Computed values

NiAgCu₂In₈ (#21), substitutional cobalt impurity at the copper site (Co_Cu) (next to 8 In and 2 Ni), 1 out of 6 / r2SCAN / DOS near EF (about ±0.4 eV): 0.403 states/eV per atom
SrPt₃Si₂ (#194) / r2SCAN (remark: doubtful) / DOS near EF (about ±0.4 eV): 0.401 states/eV per atom
Pt₅PdGe₂Si (#8) / N12 / DOS near EF (about ±0.4 eV): 0.223 states/eV per atom
Nb₅SiAs₂ (#140) / PBEsol (remark: without LO-TO splitting) / top zone-centre optical mode: 409 cm^-1
Y₅Se₅S₂ (#12), substitutional tellurium impurity at the sulfur site (Te_S), 1 out of 6 / mBEEF (remark: doubtful: it includes the strain energy of another functional's geometry) / substitutional energy: 1.68 eV
Rh4ZnGe2 (P4/mmm), Cd substituting for Zn, 1 in 4 / r2SCAN / substitutional energy: 1.51 eV
YFe₂Ga₂C (#123) / PBEsol / DOS near EF (about ±0.4 eV): 0.660 states/eV per atom
Pt₂Cu (#63), (1 0 0) surface, 7.5 Å slab / r2SCAN+SOC / work function: 5.21 eV
WNi₆Ga (#123), substitutional indium impurity at the gallium site (In_Ga), 1 out of 4 / MS1 / DOS near EF (about ±0.4 eV): 0.748 states/eV per atom
Hf₂Ni (#140), substitutional copper impurity at the nickel site (Cu_Ni), dopant: Cu, 12.5% / WC / DOS near EF (about ±0.4 eV): 1.137 states/eV per atom
In₂GaP₃ (#31), neutral gallium vacancy (V_Ga), 24-atom cell, μi = μi(pure element) / TPSS (remark: doubtful: it includes the strain energy of another functional's geometry) / defect formation enthalpy ΔHf: 3.36 eV
rock-salt MgSe (Fm-3m) / HSE06 / Poisson's ratio from the Hill-averaged bulk and shear moduli: 0.221 / vL (polycrystal): 5.496 km s⁻¹ / polycrystalline shear wave velocity: 3.289 km s⁻¹ / Debye temperature from elastic wave velocities: 396.5 K